We ran PET-OMat-S (machine-learned potential) on Hf2FeCd (P4/mmm) and found that its elastic constant C44 is 33.71 GPa, its Poisson's ratio (Hill average) is 0.383, its longitudinal speed of sound in a polycrystal is 3.449 km/s, its transverse speed of sound in a polycrystal is 1.504 km/s and its elastic Debye temperature is 191.0 K.

We ran B1WC on tetragonal LiYO2 and found that its computed smallest direct gap is 5.767 eV.